DFT results

At the DFT (r2SCAN) level, PbSn [R-3m] (-2% strain applied along the [1-100] axis) shows a theoretical band gap Eg of 0.00 eV. According to PET-OMat-S+D3(BJ) (machine-learned potential), AsCa4OSb [I4mm] has an elastic modulus C44 of 35.64 GPa, a Poisson's ratio (Voigt–Reuss–Hill average) of 0.213, a vL (polycrystal) of 5.323 km s⁻¹, a transverse wave speed cT in a polycrystalline solid of 3.214 km s⁻¹ and a Debye temperature (elastic) of 368.4 K. At the DFT (PBEsol) level, SrAgI6 [P-1] shows a transverse wave speed cT in a polycrystalline solid of 0.899 km s⁻¹ and a Debye temperature (elastic) of 85.82 K. At the rMS-RPBEl level, Hf2PtV [Fm-3m] shows a formation energy from the elements of -0.53 eV per atom. According to DFT (r2SCAN), cadmium cyanamide [R-3m] (-1.5% strain applied along the [11-20] axis) (remark: without LO-TO splitting) has a highest-frequency Γ mode without LO–TO splitting of 2046 1/cm. At the r²SCAN+SOC level, GaInZr2 [P4/mmm] shows an electronic DOS in a window of about ±0.2 eV centered on the Fermi energy of 0.617 states/eV per atom. According to PET-OMAD-S (machine-learned potential), Al5GaN4P2 [P3m1] has a lowest zone-centre optic mode frequency (negative when imaginary) of 63.62 1/cm. According to DFT (r2SCAN), HgMg3Se4 [Pm-3m] has a volume of 21.5 Å³ per atom. At the RPA@PBEsol level, NbCr3C4 [Pm-3m] (remark: doubtful: it includes the strain energy of another functional's geometry) shows a formation energy from the elements of 0.02 eV per atom. At the DFT (r2SCAN) level, HgMg3S2Te2 [P3m1] shows a volume of 28.4 Å³ per atom. At the DFT (r2SCAN) level, NiRhF6 [R-3] (on the lattice of ZnRhF6) shows a lowest zone-centre optic mode frequency (negative when imaginary) of 133.2 1/cm. At the HSEsol level, CSiSn3 [R3m] shows a theoretical band gap Eg of 0.00 eV.